First-principles data

compound; space group; method; result
Sr3Sn2; P43212; DFT (r2SCAN); "mean Bader atomic volume of strontium 23.4 Å³; mean Bader atomic volume of tin 53.2 Å³"
EuMn2O5; Pbam; r2SCAN+U; "mean Bader atomic volume of europium 14.5 Å³; mean Bader atomic volume of manganese 7.8 Å³; mean Bader atomic volume of oxygen 12.2 Å³"
LaSc5Al3; P63/mcm; DFT (r2SCAN); "mean Bader atomic volume of lanthanum 25.6 Å³; mean Bader atomic volume of scandium 14.4 Å³; mean Bader atomic volume of aluminum 35.4 Å³"
Ba2SrFe2O6; I4/mmm; r2SCAN+U; "mean Bader atomic volume of barium 22.8 Å³; mean Bader atomic volume of strontium 15.7 Å³; mean Bader atomic volume of iron 9.2 Å³; mean Bader atomic volume of oxygen 14.1 Å³"
CsRhIrSb2; I-4m2; r2SCAN+rVV10; "mean Bader atomic volume of cesium 35.2 Å³; mean Bader atomic volume of rhodium 19.8 Å³; mean Bader atomic volume of iridium 23.4 Å³; mean Bader atomic volume of antimony 29.0 Å³"
Sc2CO; R-3m; DFT (r2SCAN); "mean Bader atomic volume of scandium 9.2 Å³; mean Bader atomic volume of carbon 16.0 Å³; mean Bader atomic volume of oxygen 13.6 Å³"
Ba2GaBi4; I4/mmm; r2SCAN+rVV10; "mean Bader atomic volume of barium 28.7 Å³; mean Bader atomic volume of gallium 26.4 Å³; mean Bader atomic volume of bismuth 41.0 Å³"
MgP2O6; C2/c; DFT (r2SCAN); "mean Bader atomic volume of magnesium 4.7 Å³; mean Bader atomic volume of phosphorus 2.8 Å³; mean Bader atomic volume of oxygen 15.9 Å³"
C4H12O3Si; P21/c; r2SCAN+rVV10; "mean Bader atomic volume of hydrogen 5.7 Å³; mean Bader atomic volume of silicon 4.6 Å³; mean Bader atomic volume of carbon 12.0 Å³; mean Bader atomic volume of oxygen 16.5 Å³"
ZrRhPtIn; F-43m; DFT (r2SCAN); "mean Bader atomic volume of zirconium 12.8 Å³; mean Bader atomic volume of rhodium 19.4 Å³; mean Bader atomic volume of platinum 22.1 Å³; mean Bader atomic volume of indium 15.8 Å³"
C8HF7N2; P32; r2SCAN+rVV10; "mean Bader atomic volume of carbon 7.7 Å³; mean Bader atomic volume of hydrogen 2.4 Å³; mean Bader atomic volume of nitrogen 14.2 Å³; mean Bader atomic volume of fluorine 15.0 Å³"
HfTiAgAu; P4mm; DFT (r2SCAN); "mean Bader atomic volume of hafnium 17.4 Å³; mean Bader atomic volume of titanium 13.3 Å³; mean Bader atomic volume of silver 19.5 Å³; mean Bader atomic volume of gold 22.4 Å³"